Calculated properties

Crystal & Symmetry & Theory & Result \\
\hline
Ca3Br5Cl & Cmmm & HSE06 & calculated direct band gap 5.82 eV; calculated energy gap including spin-orbit interaction 5.80 eV \\
ZrIrPdZn & No. 216 & r2SCAN & calculated energy gap including spin-orbit interaction 0.00 eV \\